Calculated properties

## Y2SnF8 (C2/m)
HSE06 results
computed least direct gap: 6.14 eV
computed band gap with spin-orbit coupling: 6.04 eV
computed least direct gap with spin-orbit coupling: 6.07 eV

## Br3 V1 (C2/c)
HSE06 results
computed least direct gap: 2.61 eV